First-principles data

Calculations on orthorhombic ScMoBC [Cmcm] with r2SCAN with the coupling to phonons yield a Sommerfeld coefficient γ in r2SCAN of 2.69 mJ/(mol K²). Calculations on LaCuSi3 [I4mm] with r2SCAN with the coupling to phonons yield a Sommerfeld coefficient γ in r2SCAN of 7.53 mJ/(mol K²).